We ran G0W0@ωB97X-D3(BJ)//ωB97X-D3(BJ) on gaseous InCl2Br (name: bromodichloroindium) and found that its ionization energy of occupied level 1, counted from the highest, degenerate levels grouped is 11.4 eV. When gaseous SeOBr (name: bromooxoselenium) is calculated with G0W0@ωB97X-D3(BJ)//ωB97X-D3(BJ) (remark: not checked against measurements), the ionization energy of occupied level 1, counted from the highest, degenerate levels grouped is 9.5 eV, the ionization energy of occupied level 2, counted from the highest, degenerate levels grouped is 11.1 eV, the ionization energy of occupied level 3, counted from the highest, degenerate levels grouped is 11.1 eV, the ionization energy of occupied level 4, counted from the highest, degenerate levels grouped is 11.3 eV, the ionization energy of occupied level 5, counted from the highest, degenerate levels grouped is 11.4 eV and the ionization energy of occupied level 6, counted from the highest, degenerate levels grouped is 11.8 eV. When gaseous Ni(CO)2 (name: dicarbonylnickel) is calculated with G0W0@ωB97X-D3(BJ)//ωB97X-D3(BJ) (remark: not checked against measurements), the ionization energy of occupied level 1, counted from the highest, degenerate levels grouped is 7.8 eV, the ionization energy of occupied level 2, counted from the highest, degenerate levels grouped is 7.8 eV, the ionization energy of occupied level 3, counted from the highest, degenerate levels grouped is 8.2 eV, the ionization energy of occupied level 4, counted from the highest, degenerate levels grouped is 8.4 eV, the ionization energy of occupied level 5, counted from the highest, degenerate levels grouped is 14.8 eV and the ionization energy of occupied level 6, counted from the highest, degenerate levels grouped is 16.1 eV. When gaseous InCl3(AsH3) (name: (arsine)trichloroindium) is calculated with G0W0@ωB97X-D3(BJ)//ωB97X-D3(BJ), the ionization energy of occupied level 1, counted from the highest, degenerate levels grouped is 11.2 eV. We ran G0W0@ωB97X-D3(BJ)//ωB97X-D3(BJ) on gaseous IrHF2 (name: difluorohydridoiridium) (remark: not checked against measurements) and found that its ionization energy of occupied level 1, counted from the highest, degenerate levels grouped is 10.0 eV, its ionization energy of occupied level 2, counted from the highest, degenerate levels grouped is 10.7 eV, its ionization energy of occupied level 3, counted from the highest, degenerate levels grouped is 10.7 eV, its ionization energy of occupied level 4, counted from the highest, degenerate levels grouped is 11.0 eV, its ionization energy of occupied level 5, counted from the highest, degenerate levels grouped is 11.5 eV and its ionization energy of occupied level 6, counted from the highest, degenerate levels grouped is 11.8 eV. When gaseous YBr3 (name: yttrium tribromide) is calculated with G0W0@ωB97X-D3(BJ)//ωB97X-D3(BJ) (remark: not checked against measurements), the ionization energy of occupied level 1, counted from the highest, degenerate levels grouped is 10.7 eV, the ionization energy of occupied level 2, counted from the highest, degenerate levels grouped is 11.1 eV, the ionization energy of occupied level 3, counted from the highest, degenerate levels grouped is 11.7 eV, the ionization energy of occupied level 4, counted from the highest, degenerate levels grouped is 12.3 eV, the ionization energy of occupied level 5, counted from the highest, degenerate levels grouped is 23.3 eV and the ionization energy of occupied level 6, counted from the highest, degenerate levels grouped is 34.2 eV. When gaseous BEt2 (name: diethylboron) is calculated with G0W0@ωB97X-D3(BJ)//ωB97X-D3(BJ) (remark: not checked against measurements), the ionization energy of occupied level 1, counted from the highest, degenerate levels grouped is 7.3 eV, the ionization energy of occupied level 2, counted from the highest, degenerate levels grouped is 11.2 eV, the ionization energy of occupied level 3, counted from the highest, degenerate levels grouped is 12.5 eV, the ionization energy of occupied level 4, counted from the highest, degenerate levels grouped is 12.8 eV, the ionization energy of occupied level 5, counted from the highest, degenerate levels grouped is 13.0 eV and the ionization energy of occupied level 6, counted from the highest, degenerate levels grouped is 13.8 eV. When gaseous SnCl2(NH2) (name: amidodichlorotin) is calculated with G0W0@ωB97X-D3(BJ)//ωB97X-D3(BJ) (remark: not checked against measurements), the ionization energy of occupied level 1, counted from the highest, degenerate levels grouped is 9.1 eV, the ionization energy of occupied level 2, counted from the highest, degenerate levels grouped is 10.5 eV, the ionization energy of occupied level 3, counted from the highest, degenerate levels grouped is 11.3 eV, the ionization energy of occupied level 4, counted from the highest, degenerate levels grouped is 11.7 eV, the ionization energy of occupied level 5, counted from the highest, degenerate levels grouped is 11.9 eV and the ionization energy of occupied level 6, counted from the highest, degenerate levels grouped is 12.2 eV. We ran G0W0@ωB97X-D3(BJ)//ωB97X-D3(BJ) on gaseous Mn(CO) (name: carbonylmanganese) (remark: not checked against measurements) and found that its ionization energy of occupied level 1, counted from the highest, degenerate levels grouped is 7.0 eV, its ionization energy of occupied level 2, counted from the highest, degenerate levels grouped is 8.2 eV, its ionization energy of occupied level 3, counted from the highest, degenerate levels grouped is 13.6 eV, its ionization energy of occupied level 4, counted from the highest, degenerate levels grouped is 14.1 eV, its ionization energy of occupied level 5, counted from the highest, degenerate levels grouped is 17.0 eV and its ionization energy of occupied level 6, counted from the highest, degenerate levels grouped is 19.9 eV. When gaseous HfMe2 (name: dimethylhafnium) is calculated with G0W0@ωB97X-D3(BJ)//ωB97X-D3(BJ) (remark: not checked against measurements; the spin-orbit correction may lower a closed shell slightly too much), the ionization energy of occupied level 1, counted from the highest, degenerate levels grouped is 6.5 eV, the ionization energy of occupied level 2, counted from the highest, degenerate levels grouped is 9.6 eV, the ionization energy of occupied level 3, counted from the highest, degenerate levels grouped is 10.6 eV, the ionization energy of occupied level 4, counted from the highest, degenerate levels grouped is 13.9 eV and the ionization energy of occupied level 5, counted from the highest, degenerate levels grouped is 21.6 eV. We ran G0W0@ωB97X-D3(BJ)//ωB97X-D3(BJ) on gaseous CF3SO3H (name: trifluoromethanesulfonic acid) and found that its ionization energy of occupied level 1, counted from the highest, degenerate levels grouped is 13.0 eV, its ionization energy of occupied level 2, counted from the highest, degenerate levels grouped is 13.6 eV, its ionization energy of occupied level 3, counted from the highest, degenerate levels grouped is 14.1 eV, its ionization energy of occupied level 4, counted from the highest, degenerate levels grouped is 14.8 eV, its ionization energy of occupied level 5, counted from the highest, degenerate levels grouped is 16.3 eV and its ionization energy of occupied level 6, counted from the highest, degenerate levels grouped is 16.5 eV. We ran G0W0@ωB97X-D3(BJ)//ωB97X-D3(BJ) on gaseous n-C3F7OCF=CF2 (name: perfluoro(propyl vinyl ether)) and found that its ionization energy of occupied level 1, counted from the highest, degenerate levels grouped is 10.7 eV, its ionization energy of occupied level 2, counted from the highest, degenerate levels grouped is 13.8 eV, its ionization energy of occupied level 3, counted from the highest, degenerate levels grouped is 14.2 eV, its ionization energy of occupied level 4, counted from the highest, degenerate levels grouped is 15.6 eV, its ionization energy of occupied level 5, counted from the highest, degenerate levels grouped is 16.2 eV and its ionization energy of occupied level 6, counted from the highest, degenerate levels grouped is 16.7 eV.